First-principles data

1. polar orthorhombic (Pca21) ZrO2 with Sr on 6.25% of the cation sites and compensating vacancies on 3.12% of the O sites, (001) film at 0% biaxial strain, one quasi-random Zr30Sr2O62 cell: r²SCAN+rVV10 average anion off-centring along the polar direction, relative to the fluorite sites 0.275 Å
2. polar orthorhombic (Pca21) Hf0.5Zr0.5O2 with Sr on 3.12% of the cation sites and compensating vacancies on 1.56% of the O sites, (111) film at +3% biaxial strain, one quasi-random Zr16Hf15SrO63 cell: r²SCAN+rVV10 average anion off-centring along the polar direction, relative to the fluorite sites 0.239 Å